Computed values

r2SCAN+rVV10 predicts that C12H15N5O5 (space group P-1) has an electron band mass of 8.00 mₑ.
r2SCAN+U gives Mg2VF6 (space group P42/mnm) an electron band mass of 0.55 mₑ.
r2SCAN+rVV10 predicts that Rb2SiSeS2 (space group C2/m) has an electron band mass of 0.95 mₑ.
r2SCAN+U predicts that KCr3O5 (space group C2/m) has an electron band mass of 5.40 mₑ.
r2SCAN+rVV10 predicts that K2AgCdBr5 (space group Cmc21) has an electron band mass of 0.38 mₑ.
DFT-r2SCAN predicts that Na2CuSi4O10 (space group P-1) has an electron band mass of 18.00 mₑ.
DFT-r2SCAN predicts that K2PtO2 (space group Immm) has an electron band mass of 3.40 mₑ.
r2SCAN+U predicts that W2(PO4)3 (space group P21/c) has an electron band mass of 36.00 mₑ.
DFT-r2SCAN gives ErAgS2 (space group I41md) an electron band mass of 0.29 mₑ.
r2SCAN+rVV10 gives Cs2AuBr (space group P4/mmm) an electron band mass of 0.41 mₑ.
r2SCAN+U+rVV10 gives Mn2PdI6 (space group P-31m) an electron band mass of 3.10 mₑ.
r2SCAN+U gives CaMoO3 (space group P-1) an electron band mass of 1.90 mₑ.
r2SCAN+rVV10 predicts that RbUI2Br8 (space group P-1) has an electron band mass of 3.10 mₑ.
DFT-r2SCAN predicts that Dy(SeO3)Cl (space group Pnma) has an electron band mass of 3.80 mₑ.
r2SCAN+rVV10 gives Rb3Pd2Br7 (space group I4/mmm) an electron band mass of 1.20 mₑ.
r2SCAN+rVV10 predicts that Rb5TaS4F2 (space group Amm2) has an electron band mass of 2.30 mₑ.